Q: What does DFT (LDA) give for the (100) surface of Ti6RhCu [I4/mmm] (6.4 Å film) (remark: doubtful: it includes the strain energy of another functional's geometry)?
A: The surface energy is 2.3 J/m2.

Task: estimate the MACE-MPA-0 (machine-learned potential) result for the (001) facet of Cu6FePd5 [Immm, No. 71] (film thickness 5.7 Å).
Answer: surface energy 1.3 J/m2

Q: What does DFT-PBEsol give for the (110) facet of BiGaGe2 [I-42d, No. 122] (film thickness 4.2 Å)?
A: The surface energy is 0.6 J/m2.

Task: estimate the vdW-DF2 result for the (100) surface of CdHg2Zn2Se5 [Imm2] (4.2 Å film) (remark: doubtful: it includes the strain energy of another functional's geometry).
Answer: surface energy 0.3 J/m2

Q: What does PET-OMAD-S (machine-learned potential) give for the (110) surface of MgHfPtZn [F-43m] (9.1 Å film)?
A: The surface energy is 1.4 J/m2.

Q: What does GAM give for the (100) facet of PbS5Sr4 [I4/mmm, No. 139] (film thickness 4.2 Å)?
A: The surface energy is 0.6 J/m2.

Q: What does DFT-PBEsol give for the (11-20) facet of AsO6SbSr [P312, No. 149] (film thickness 5.1 Å)?
A: The surface energy is 0.9 J/m2.

Task: estimate the DFT-HSE06 result for the (110) facet of MoTa3 [Fm-3m, No. 225] (film thickness 6.9 Å) (remark: doubtful: it includes the strain energy of another functional's geometry).
Answer: surface energy 2.8 J/m2

Task: estimate the DFT-HSE06 result for the (001) facet of AlBiO3 [Pcca, No. 54] (film thickness 9.8 Å).
Answer: surface energy 1.6 J/m2

Q: What does optB88-vdW give for the (001) facet of Ag2BaHfSe4 [I222, No. 23] (film thickness 4.2 Å) (remark: doubtful: it includes the strain energy of another functional's geometry)?
A: The surface energy is 0.4 J/m2.

Task: estimate the PET-MAD-S 1.6 (machine-learned potential) result for the (100) facet of C4Hf5N [C2/m, No. 12] (film thickness 14.1 Å).
Answer: surface energy 4.3 J/m2

Task: estimate the HSEsol result for the (110) facet of MoV3 [Cmcm, No. 63] (film thickness 9.8 Å) (remark: doubtful: it includes the strain energy of another functional's geometry).
Answer: surface energy 3.2 J/m2